DFT results

According to HSE06, Al2AsP (P-4m2) has a calculated least direct gap of 2.13 eV, a calculated band gap with spin-orbit coupling of 1.82 eV, a density of 3.06 g/cm³ and an energy above competing phases of 8 meV/atom.
According to HSE06, Ba₃SrTa₂O₉ (#164) has a calculated least direct gap of 5.12 eV, a calculated band gap with spin-orbit coupling of 4.96 eV, a density of 7.15 g/cm³ and an energy above competing phases of 14 meV/atom.